Computed values

amorphous InGaZnO4, H atom (neighbours Zn at 1.57 Å (which has 3 O), In at 2.25 Å (6 O); nearest O at 2.48 and 2.67 Å) at an O vacancy with one H 2.3 Å away (charge +1; as H on metal; the missing O was bonded to 1 In, 1 Ga and 2 Zn; the metals nearest to the vacant site are Ga at 2.0 Å, Zn at 2.2 Å, Zn at 2.4 Å, In at 3.0 Å and Ga at 3.1 Å) | HSE06 on r2SCAN geometries (remark: such values missed their lab check, which had only other elements; a learned potential made the glass) | quadrupole coupling C_Q of ²H: 0.072 MHz | field-gradient asymmetry η: 0.10